PBEsol predicts that Sc4CrCuC4 (Cm) has an enthalpy of mixing ΔH_mix from the C2/m end members Sc2CuC2 and Sc2CrC2 of -59.75 meV per atom. HSEsol gives orthorhombic ordered Cd0.2Zn0.8Se0.8Te0.2 (Imm2, orthorhombic) a computed smallest direct gap of 1.496 eV.